Simulation summary

* GeSi₃O₈ [P2/m], N_{O} (site 3 of 4), on 1 of 32 sublattice sites: DFT-PBE lattice constant a 4.300 Å, lattice constant b 2.749 Å, lattice constant c 8.618 Å, mean distance from the doped site to its 3 nearest neighbours 1.827 Å, change in volume per atom 0.429 %
* Y₂ScAlO₆ [P-6m2], (11-20) slab, slab thickness = 5.3 Å: DFT-PBEsol electron affinity 1.91 eV
* Ga₂AsSb [P3m1], (11-20) slab, slab thickness = 8.5 Å: DFT-PBE electron affinity 3.84 eV
* AlP, (110) film, about 12 Å thick, with Sb for the outermost P: DFT-PBEsol work function 4.39 eV
* Al3As2P [I-4m2]: DFT-r2SCAN volume 22.0 Å³/atom
* B2 LaZn, (110) slab, slab thickness = 13.3 Å: DFT-r2SCAN (remark: doubtful: it includes the strain energy of another functional's geometry) surface energy 0.83 J/m2
* griceite (LiF), neutral V_{Li}, 54 atoms/cell: DFT-PBE net spin moment of the cell 1 μB, largest spin moment on one atom 0.077 μB
* CaInAl₂As [P3m1]: PET-OMat-S (machine-learned potential) (remark: doubtful: the cell is unstable against strain in DFT) elastic constant C11 51.05 GPa, elastic constant C12 58.15 GPa, elastic constant C13 28.99 GPa, elastic constant C33 62.23 GPa, elastic constant C44 5.33 GPa